PBE0-D3(BJ)//ωB97X-D3(BJ) run on the gas-phase dissociative electron attachment e⁻ + TeMe2 → TeMe + CH3⁻ (remark: not checked against measurements) finished: thermochemical onset at 0 K = 2.27 eV
r²SCAN-D4//ωB97X-D3(BJ) run on the gas-phase dissociative ionization e⁻ + Nb(NMe2)4 → Nb(NMe2)3⁺ + NMe2 + 2 e⁻ (remark: not checked against measurements) finished: thermochemical onset at 0 K = 8.29 eV
PBE0-D3(BJ)//ωB97X-D3(BJ) run on gas-phase dissociative electron attachment e⁻ + SnH2Me2 → SnH2Me + CH3⁻ (remark: not checked against measurements) finished: thermochemical onset at 0 K = 2.94 eV
PBE0-D3(BJ)//ωB97X-D3(BJ) run on gas-phase electron–CoCl2(OH2) collision process yielding the CoCl(OH2)⁺ fragment ion, a neutral Cl atom and 2 free electrons (remark: not checked against measurements) finished: thermochemical onset at 0 K = 11.25 eV
ωB97M-V//ωB97X-D3(BJ) run on gas-phase dissociative ionization e⁻ + GeH3(OtBu) → GeH2(OtBu) + H⁺ + 2 e⁻ (remark: not checked against measurements) finished: thermochemical onset at 0 K = 16.91 eV
ωB97M-V//ωB97X-D3(BJ) run on EI fragmentation MgCl(NCO) + e⁻ → [NCO]⁺ + MgCl + 2e⁻ (gas phase) (remark: not checked against measurements) finished: thermochemical onset at 0 K = 16.42 eV
CCSD(T)//ωB97X-D3(BJ) run on electron-induced heterolytic cleavage GeCl2(NH3) → GeCl(NH3)⁺ + Cl⁻ in the gas phase (remark: not checked against measurements) finished: thermochemical onset at 0 K = 6.90 eV
r²SCAN-D4//ωB97X-D3(BJ) run on the gas-phase dissociative electron attachment e⁻ + SrCl → Sr + Cl⁻ (remark: not checked against measurements) finished: thermochemical onset at 0 K = 1.04 eV
r²SCAN-D4//ωB97X-D3(BJ) run on gas-phase dissociative ionization e⁻ + Si(OMe)2(OiPr) → Si(OMe)(OiPr)⁺ + OCH3 + 2 e⁻ (remark: not checked against measurements) finished: thermochemical onset at 0 K = 10.93 eV
r²SCAN-D4//ωB97X-D3(BJ) run on electron-attachment-induced fragmentation of vapor-phase CH2FO into CH2F⁻ and neutral O, parent molecule: fluoromethoxy radical (remark: not checked against measurements) finished: thermochemical onset at 0 K = 4.47 eV
B2GP-PLYP-D3(BJ)//ωB97X-D3(BJ) run on gas-phase dissociative electron attachment e⁻ + SnMeI2 → SnI2 + CH3⁻ (remark: not checked against measurements) finished: thermochemical onset at 0 K = 1.04 eV
B2GP-PLYP-D3(BJ)//ωB97X-D3(BJ) run on gas-phase dissociative ionization e⁻ + MeNH2 → CH2NH2 + H⁺ + 2 e⁻, parent molecule: methylamine (remark: this method's mean absolute error is over its lab check's limit) finished: thermochemical onset at 0 K = 17.40 eV
ωB97M-V//ωB97X-D3(BJ) run on gas-phase DEA reaction GeCl2(OH2) + e⁻ → GeCl(OH2) + Cl⁻ (remark: not checked against measurements) finished: thermochemical onset at 0 K = 0.62 eV
PBE0-D3(BJ)//ωB97X-D3(BJ) run on gas-phase dissociative ionization e⁻ + MgH(iPr) → MgH⁺ + iPr + 2 e⁻ (remark: not checked against measurements) finished: thermochemical onset at 0 K = 9.03 eV
B2GP-PLYP-D3(BJ)//ωB97X-D3(BJ) run on gas-phase dissociative ionization e⁻ + TiCl3(SMe) → TiCl2(SMe)⁺ (rearranged) + Cl + 2 e⁻ (remark: not checked against measurements) finished: thermochemical onset at 0 K = 12.12 eV
CCSD(T)//ωB97X-D3(BJ) run on the gas-phase dissociative ionization e⁻ + NOI → NO + I⁺ + 2 e⁻ (remark: not checked against measurements) finished: thermochemical onset at 0 K = 10.86 eV